SnTa₂O₆ (space group Pnma) by MPB, on r2SCAN with the gap of HSE06 => smallest distance between the centers of two waveguides for 532 nm light 665 nm